Computed values

* Cr2Ru3Rh3Zn4 (Pmmm, No. 47), 2/2 superlattice: DFT-PBEsol mean separation ⟨d⟩ between ruthenium and its 8 closest neighbors 2.560 Å